Simulation summary

crystal & system & functional & remark & net growth per cycle (GPC) of Ru at 400 °C [atoms/nm²] & net growth per cycle (GPC) of Si at 400 °C [atoms/nm²] \\
\hline
RuSi thermal ALD (Ru$_3$(CO)$_{12}$/purge/SiH$_2$Cl$_2$/purge) on RuSi(110) (CsCl-type, Ru/Si-terminated) & doses: 10 Pa for 2 s then 100 Pa for 10 s, with 5 s purges & a mean-field microkinetic model on r2SCAN+rVV10//rev-vdW-DF2 (worse than guessing on published processes) & this model missed its lab check; growth from the precursor alone may be false; the model has no sink for the precursor's carbon, so any that stays limits growth; some by-products' volatility is assumed; unlimited, CVD-like growth from an endless supply of gas, with solid C favoured & 220000 & 290000 \\